## zinc-blende GaAs in F-43m, O on As's site, charge -1, O relaxed off the site, no free-carrier scattering, 1e20 defects/cm³
PBEsol (partly with r2SCAN force constants) + T-matrix and Boltzmann transport results
remark: the same calculation in r2SCAN missed its lab check on dopants that give free carriers; the defect's scattering is probably a little low; from a small supercell, whose images affect the defect strongly; rough, as an atom is too loosely held to be harmonic
reduction in lattice thermal conductivity at 300 K: 68 %
additional thermal resistivity at 300 K: 59 m K/kW

## hexagonal La2O3 in P-3m1, Ti on La's site, in its lowest form at each charge
DD-r2SCAN results
remark: the supercell may bias an open shell's anisotropy; not checked against measurements
lowest eigenvalue of the elastic dipole tensor in charge state 0 (positive for lattice expansion): -8.3 eV
median of the three elastic dipole tensor eigenvalues for the defect with charge 0 (positive when the crystal tends to expand): -7.5 eV
highest principal component of the elastic dipole tensor, P_max (charge state 0, positive for expansion of the host): -0.5 eV

## a shorted capacitor of tetragonal (P4mm) BaTiO3 (001) between Pt(001) electrodes, 17 cation planes thick, ending in BaO, at -2% biaxial strain, fcc Pt strained to fit the film, abrupt single-domain model
PBEsol on r2SCAN+rVV10 geometries results
remark: the same calculation in r2SCAN+rVV10 missed its lab check; a band edge may be pinned at the Fermi level; includes any change in the interface's bonding
Δφ_Bn on switching P from pointing toward the electrode to pointing away from it: -0.43 eV

## Cl-elimination step SiCl3N(C(CH3)(NCH3))(CH3)(ad) → SiCl2N(C(CH3)(NCH3))(CH3)(ad) + Cl(ad) on the Ni termination of δ-Ni2Si(100) (axis convention b < a < c)
rev-vdW-DF2 results
remark: this method missed its lab check; a lower, chelated state may have been missed; DFT didn't follow the whole path
activation energy from the adsorbed reactant: 0.31 eV

## Rh growth on Rh(111) by thermal ALD, half-cycle A: RhF6, half-cycle B: SiH4, doses: 10 Pa for 2 s then 100 Pa for 10 s, with 5 s purges
a mean-field microkinetic model on r2SCAN+rVV10//rev-vdW-DF2 (worse than guessing on published processes) results
remark: this model missed its lab check; some by-products' volatility is assumed; saturation is unsure, as dense layers rebuild the surface; the slab's lower magnetic state isn't used; self-limited growth; the outcome rests on a by-product's vapour pressure, which is very unsure
net number of Rh atoms deposited per unit area per cycle at 200 °C: 6.3 atoms/nm²

## a-TiO2 with an OH site density of 4.1 sites/nm², tricarbonyl(trimethylenemethane)ruthenium adsorbed on a full inhibitor layer of pyridine (bound by pyridine + H* → C5H6N*; 1.4 per nm²), less one molecule per cell,, surface cell area 1.46 nm²
r2SCAN+rVV10 results
remark: one patch of a glass that a learned potential made
closest approach of the molecule's O to any surface Ti atom: 2.93 Å
vertical position of the precursor's Ru atom relative to the topmost non-hydrogen atom of the unperturbed layer, positive above: 2.3 Å
adsorbate net charge from Bader analysis: 0.00 e

## wurtzite AlN doped with 8.33% Gd on the cation sites, (0001) layer under equibiaxial strain of -2%, one Al44Gd4N48 special quasi-random cell, domain-wall-free polarity inversion through the h-BN-like layered structure
r2SCAN+rVV10 results
remark: not checked against measurements
ferroelectric switching energy barrier: 581.9 meV per formula unit
ΔE(reversed − initial), same dopant site occupancy: 0.8 meV per formula unit

## the reaction cyclo[CH2CH2CH2CH2CH2CH]* → cyclo[CH2CH2CH2CH2CHCH]* + H* on Mo(111)
r2SCAN+rVV10//rev-vdW-DF2 results
remark: the same calculation in rev-vdW-DF2 missed its lab check
activation energy from the adsorbed reactant: 0.45 eV

## rearranged form of bare monoclinic HfO2(001), after replacing 5.7 O per nm² by 2 Cl each, removal of one surface atom as HfCl4(g), 1.05 nm² cell
HSE06//r2SCAN+rVV10 results
remark: not checked against measurements; a rebuilt layer, which a real surface needn't reach; an upper bound
removal energy at the easiest site found, with any ligands taken from the surface: 1.84 eV

## Ba2Mg17 in R-3m, r2SCAN structure
r2SCAN + spin-orbit coupling results
Fermi velocity averaged over the Fermi surface: 4.81 ×10⁵ m/s

## the reaction Al(CH3)2F* → Al(CH3)2* + F* on Al-terminated γ-TiAl(110)
harmonic transition-state theory on optB88-vdW//rev-vdW-DF2 results
remark: the same calculation in rev-vdW-DF2 missed its lab check on barriers
log10 of the forward rate constant in s⁻¹ at 200 °C: 7.2
log10 of the forward rate constant in s⁻¹ at 300 °C: 8.2
log10 of the forward rate constant in s⁻¹ at 400 °C: 8.9
300 °C reverse rate constant per site at unit coverages, log10(k/s⁻¹): 11.9
log10 of the reaction probability per gas-surface collision at 300 °C: 0.0

## cassiterite (SnO2), diffusion of the F_O-V_O complex, path: the lowest for long-range travel, charge +3
HSE06 results
remark: the pair may not be bound; not checked against measurements
migration barrier: 1.54 eV

## defective CaTiO3 in the perovskite structure with 1 O vacancy and 1 Ti-site Mg per 8 f.u., space group P1, fully optimized lattice, most stable atomic arrangement found
r2SCAN+rVV10 results
remark: not checked against measurements
effective coordination number of Ti: 5.7
largest titanium shift from the ideal position: 0.22 Å
⟨Mg–X⟩ bond length: 1.986 Å
length of the shortest bond to any magnesium atom: 1.940 Å
effective coordination number of Mg: 5
largest magnesium shift from the ideal position: 0.07 Å

## amorphous In-Ga-Zn-O (In:Ga:Zn = 1:3:2), In atom (neighbours O at 2.07, 2.13, 2.16, 2.17 and 2.22 Å; nearest metal Ga at 2.97 Å; 5.39 Å from the defect) at an O vacancy holding one H (charge 0; as H on metal; the missing O was bonded to 2 Ga and 1 Zn; nearest metals Zn at 1.4 Å, Ga at 1.9 Å, Ga at 2.3 Å, Zn at 3.1 Å and Zn at 3.7 Å)
HSE06 on r2SCAN geometries results
remark: not checked against measurements; a learned potential made the glass; this method's Ga and In couplings were 30 to 70% too small in two measured radicals; the isotropic part lacks core polarization; this form is never the stable one in HSE06
¹¹⁵In isotropic hyperfine coupling constant: 35.7 MHz
principal value of A(¹¹⁵In) with the smallest magnitude: 33.4 MHz
principal value of A(¹¹⁵In) with the second-largest magnitude: 33.5 MHz
principal value of A(¹¹⁵In) with the largest magnitude: 40.3 MHz

## gas-phase reaction Cd(NMe2) → Cd + NMe2
PBE0-D3(BJ) results
Cd-N bond distance to the departing ligand in the reactant complex: 2.363 Å
total Wiberg-Mayer bond order to the leaving ligand: 0.41
relaxed force constant of the cleaved bond, before cleavage: 14 N/m
q_Bader(leaving ligand) in the reactant: -0.22 e
electronic dissociation energy to frozen fragments: 20 kJ mol⁻¹

## free pair of neutral xenon and tungsten atoms, energetically lowest electronic state obtained
scalar-relativistic r2SCAN results
highest occupied molecular orbital energy at a separation of 2.6 Å: -3.53 eV
highest occupied molecular orbital energy at a separation of 2.8 Å: -3.71 eV
highest occupied molecular orbital energy at a separation of 3 Å: -3.86 eV
highest occupied molecular orbital energy at a separation of 3.25 Å: -4.01 eV